DFT results

[transition-state theory on rev-vdW-DF2//r2SCAN+rVV10 (no better than guessing on published processes)] bare W(110) surface relative to amorphous SiO2 with 4.1 OH nm⁻², initial uptake of HfI4 after the inhibitor (dimethylamino)trimethylsilane (100 Pa; a full layer wherever it stays), precursor pressure at the surface 10 Pa (remark: this method missed its lab check on sticking probabilities; first steps on ideal surfaces, not a film's selectivity; one patch of a glass that a learned potential made; the reference surface relaxed to a lower form; the slab has a lower form; this approach missed its lab check on selectivity; uptake on SiO2 may be too high; uptake on W(110) is rough): base-10 logarithm of the uptake rate on W(110) relative to SiO2 at 150 °C = 22.4, base-10 logarithm of the uptake rate on W(110) relative to SiO2 at 250 °C = 18.2